Calculated properties

At the r²SCAN+rVV10 level, Ni_3/NH-TiN(111) (full NH layer on the next N sites) (most stable isomer not lying flat on the surface) (remark: an idealized termination) shows a minimum Ni-Ni interatomic distance in the cluster of 2.34 angstrom, a shortest distance to a surface N atom of 1.90 angstrom, a sum of the Bader charges of the cluster atoms of 0.66 e, a net spin magnetisation of the cluster by Hirshfeld partitioning of 2.7 μB and a binding energy of the cluster to the surface, relative to the free cluster in the same frozen geometry (positive if bound) of 4.34 eV.